Simulation summary

Task: estimate the r²SCAN+D3(BJ) result for SbSe₂ (C2/m).
Answer: calculated bandgap 0.94 eV

Task: estimate the MS1 result for InAl3Sb4 (I4/mmm).
Answer: calculated bandgap 0.00 eV

Task: estimate the HSE06 result for ordered Cd₀.₇₅Zn₀.₂₅S₀.₇₅Se₀.₂₅ (R3m).
Answer: calculated bandgap 2.14 eV

Q: What does evGW0@r²SCAN give for thortveitite-type indium germanate (C2/m)?
A: The calculated bandgap is 4.40 eV.
In the lab, In2Ge2O7 (C2/m) shows a band gap of 4.43 eV.

Q: What does AM05 give for Sn₂GePb₅ (Cmm2) (+2% equibiaxial strain in (001))?
A: The calculated bandgap is 0.00 eV.

Task: estimate the HSE12 result for VIr₃ (Pm3̄m).
Answer: calculated bandgap 0.00 eV

Q: What does HSE06 give for B₃N₂As (I4̄m2) (+2.25% strain along [110], no Poisson relaxation)?
A: The calculated bandgap is 1.83 eV.

Task: estimate the r²SCAN+SOC result for Sr₃Al₂SnGe (Imm2).
Answer: calculated bandgap 0.00 eV

Task: estimate the HSE06 result for RhPdZn2 (P4/mmm).
Answer: calculated bandgap 0.00 eV

Q: What does PBEsol give for TiNi₂Ga (P4/mmm)?
A: The calculated bandgap is 0.00 eV.

Task: estimate the HSE06 result for MoRu (P4/nmm).
Answer: calculated bandgap 0.00 eV
Experiment gives Mo0.5Ru0.5 (alloy) a band gap of 0 eV (a metal, no gap).

Q: What does r2SCAN give for TiNiPt₅ (P4/mmm)?
A: The calculated bandgap is 0.00 eV.